Formula; Space group; Method; Result
Co5NbTi6; No. 71; r²SCAN; ΔH_f -0.28 eV/atom
AmCrO6; No. 5; r²SCAN+rVV10; "Cr-site V_zz 4.94 ×10²¹ V/m²; asymmetry parameter of the electric field gradient at Cr 0.17; modulus of the chromium nuclear quadrupole coupling e²Qq/h 17.9 MHz; max. NQR freq. (Cr) 9.00 MHz"
Al3CuRh2; No. 65; r²SCAN; ΔH_f -0.84 eV/atom
Mg6Sr6Ba; No. 71; r²SCAN; "unscreened plasma frequency 2.84 eV; root-mean-square Fermi velocity 3.47 ×10⁵ m/s; ρ_0 × λ 23.2 ×10⁻¹⁶ Ω m²; smallest principal plasma frequency 2.69 eV; maximum plasma frequency 2.97 eV; ρλ product along the best axis 20.9 ×10⁻¹⁶ Ω m²"
Cu2Nb3Ti2; No. 12; r²SCAN; net magnetization 0.25 μB per atom
SnZrMnO6; No. 102; r²SCAN+U; volume 11.4 Å^3/atom
RhK6F12; No. 2; r²SCAN shifted to the HSE06 gap; "index of refraction at 36° to the a-axis for a wavelength of 589 nm 1.45; n(589 nm) at 36° from c 1.54; n(589 nm) at 33° from the b axis 1.65"
C12H28N6NiO6; No. 2; r²SCAN+rVV10; "opposite-spin valence band edge below the VBM 1.39 eV; E_CBM(opposite spin) − E_CBM 0.03 eV"
InMg2La5; No. 139; r²SCAN; "mean Bader atomic volume of lanthanum 32.1 Å3; mean Bader atomic volume of magnesium 29.1 Å3; mean Bader atomic volume of indium 41.5 Å3"
GaLa3Te6; No. 36; r²SCAN+rVV10 shifted to the HSE06 gap; "zero-frequency electronic refractive index 2.90; high-frequency dielectric constant ε_∞ 8.40; RI at 589 nm 3.47; long-wavelength refractive-index anisotropy 0.076; birefringence at 589 nm 0.263; direct absorption edge (α = 1 μm⁻¹) 1.73 eV"
InAu3Ag; No. 11; r²SCAN; "small-sphere absorption in water over the 400–700 nm range 22 μm²/μm³; small-sphere absorption in water over the 700–1350 nm range 1.8 μm²/μm³"
Cs3B12H12Br; No. 166; r²SCAN; "mean Bader charge on cesium atoms 0.87 e; mean Bader charge on boron atoms 0.50 e; mean Bader charge on hydrogen atoms -0.65 e; mean Bader charge on bromine atoms -0.83 e"
FePaV2O8; Cm; r²SCAN+U; ΔH_f -2.56 eV/atom
Ir4La8Sr; No. 12; r²SCAN; "shear modulus μ 12.5 GPa; Young modulus 33.4 GPa; Poisson's ratio σ 0.34; ρ 7.00 g/cm3; bulk modulus 32.2 GPa; universal anisotropic index 1.3"
CeLa2Cs2Se6; No. 12; HSE; "calculated minimum direct band gap 2.17 eV; calculated electronic band gap E_g with SOC included 2.07 eV"
La3Fe2Ga9; Immm; r²SCAN; "Fe-site V_zz -4.01 ×10²¹ V/m²; asymmetry parameter of the electric field gradient at Fe 0.32"